DFT (r2SCAN) predicts that nitrogen vacancy near the SiO2/GaN(1-100) interface (4.4 Å into the GaN from interface 2, at a site bonded to 4 Ga, Fermi level at the VBM of GaN, against N2 molecules) (remark: one site in one model; not checked against measurements) has a formation energy (q = +3) of 2.21 eV, a formation energy (q = +2) of 2.02 eV, a formation energy (q = +1) of 1.84 eV, a formation energy (q = 0) of 4.16 eV and a formation energy (q = -1) of 6.72 eV.